Computed values

Calculations on trigonal PbMgMnCl6 [P-31c, no. 163] with HSE06 hybrid DFT yield a theoretical E_gap of 4.7 eV.
With r2SCAN meta-GGA, we obtain for trigonal K3Ca2HgF9 [P-3m1, no. 164] a theoretical E_gap of 4.3 eV.
With r2SCAN meta-GGA, we obtain for monoclinic Cs3LaAc2O6 [C2/m, no. 12] a theoretical E_gap of 2.9 eV.
Calculations on Rb2TcBr4Cl2 [I4/mmm] with HSE06 hybrid DFT yield a theoretical E_gap of 2.7 eV.